Calculations on monoclinic Tl5Hg2Te5 [C2/m, no. 12] with r2SCAN yield a volume of 35 Å³ per atom.
With PBEsol, we obtain for hexagonal TlSc4Se3 [P63/mmc, no. 194] a computed band gap of 0.0 eV.